{"formula": "antipolar orthorhombic (Pbca) HfO₂ co-doped with 6.25 cat.% Ca and 6.25 cat.% W", "case": "zero external stress, random alloy modelled by one Hf₂₈Ca₂W₂O₆₄ SQS", "xc": "r2SCAN", "remark": "not checked against measurements", "computed band gap (counting any defect levels) [eV]": 2.8}
{"formula": "non-polar orthorhombic (Pbcn) HfO2 with Al on 6.25% of the cation sites and Mo on 3.12% of the cation sites", "case": "stress-free, one quasi-random Hf29Al2MoO64 cell", "xc": "r²SCAN+rVV10", "remark": "not checked against measurements", "computed band gap (counting any defect levels) [eV]": 2.5}